First-principles data

| formula | space group | system | method | remark | surface energy [J/m2] |
|---|---|---|---|---|---|
| hafnium selenide Hf$_2$Se$_3$ | P2$_1$/m, #11 | (110) facet, film thickness 12.7 Å | DFT (PBEsol) | doubtful: the cell's symmetry or starting geometry may have kept it from a lower structure | 1.4 |
| ScHfAu4 | C2/m | (010) surface, 3.5 Å film | r2SCAN meta-GGA | - | 1.6 |
| zirconium nickel silicide ZrNi$_2$Si$_2$ | I4/mmm, #139 | (100) facet, film thickness 5.6 Å | DFT (PBEsol) | - | 2.5 |
| BaZnAl3 | I-4m2 | (100) surface, 13.4 Å film | DFT-LDA | doubtful: it includes the strain energy of another functional's geometry | 1.0 |
| Y$_2$Cu$_2$Ga intermetallic | C2/c, #15 | (010) facet, film thickness 10.8 Å | rMS-RPBEl | doubtful: it includes the strain energy of another functional's geometry | 1.3 |
| Ir$_3$RhAl$_4$ intermetallic | I4/mmm, #139 | (100) facet, film thickness 4.2 Å | PET-OMAD-S (machine-learned potential) | - | 2.2 |
| Mg$_2$GeSe$_4$(101) | I-42m, #121 | film thickness 5.2 Å | PET-OMat-S (machine-learned potential) | - | 0.2 |
| BaSrNCl | R3m | (11-20) surface, 15.7 Å film | r2SCAN+D4+SOC | - | 0.7 |
| Fe$_5$CoNi$_4$ intermetallic | P4/mmm, #123 | (110) facet, film thickness 7.0 Å | HSE06 hybrid DFT | doubtful: it includes the strain energy of another functional's geometry | 1.9 |
| Pb$_2$CGe(11-20) | R3m, #160 | film thickness 6.1 Å | DFT (PBEsol) | - | -0.1 |
| W$_2$Al intermetallic | P-3m1, #164 | (11-20) facet, film thickness 8.9 Å | r2SCAN+SOC | - | 2.7 |
| HgZn$_4$S$_3$Te$_2$(11-20) | R3m, #160 | film thickness 6.1 Å | HSE06 hybrid DFT | doubtful: it includes the strain energy of another functional's geometry | 0.2 |
| HfPtAl intermetallic | P-62m, #189 | (10-10) facet, film thickness 12.3 Å | MACE-MPA-0 (machine-learned potential) | - | 1.9 |
| zirconium aluminum carbide Zr$_2$AlC | R-3m, #166 | (11-20) facet, film thickness 6.6 Å | MACE-MPA-0 (machine-learned potential) | - | 2.0 |
| Ca$_2$Zn$_2$SiGe(11-20) | P-6m2, #187 | film thickness 6.3 Å | DFT (PBEsol) | - | 1.3 |
| RuNi$_2$Cu$_2$ intermetallic | R-3m, #166 | (10-11) facet, film thickness 8.8 Å | vdW-DF3-opt1 | doubtful: it includes the strain energy of another functional's geometry | 2.5 |